r2SCAN+rVV10 run on one Pd adatom at the A step of Al(111), the step with a square microfacet (remark: this method missed its lab check on metal adatoms; the adatom is metastable, as it's lower once it enters or rearranges the surface) finished: step-foot adsorption energy, E_ads = E(slab+atom) − E(slab) − E(atom) = -5.600 eV
RPBE run on Ni monomer at a close-packed step on Nb(110) (remark: the same calculation in r2SCAN+rVV10 missed its lab check on metal adatoms; the slab's magnetism may be an artefact) finished: step-foot adsorption energy, E_ads = E(slab+atom) − E(slab) − E(atom) = -4.564 eV
r2SCAN+rVV10 run on one W adatom at the A step of Ir(111), the step with a square microfacet (remark: this method missed its lab check on metal adatoms) finished: step-foot adsorption energy, E_ads = E(slab+atom) − E(slab) − E(atom) = -8.473 eV
RPBE run on a single Ir adatom at an A step (with a square microfacet) of fcc Co(111) (remark: the same calculation in r2SCAN+rVV10 missed its lab check on metal adatoms) finished: step-foot adsorption energy, E_ads = E(slab+atom) − E(slab) − E(atom) = -5.985 eV